Calculated properties

compound, symmetry, case, method, result
C15 LuRh2, "Fd-3m, #227", r2SCAN-optimized geometry, HSE06, areal ballistic conductance for transport normal to the (001) plane 0.498 ×10¹⁵ S/m²; areal ballistic conductance for transport normal to the (110) plane 0.501 ×10¹⁵ S/m²; areal ballistic conductance for transport normal to the (111) plane 0.484 ×10¹⁵ S/m²
Lu2Ni2In, "Cmmm, #65", "r2SCAN cell and atomic positions, with b > a > c", HSE06, areal ballistic conductance for transport normal to the (111) plane 0.677 ×10¹⁵ S/m²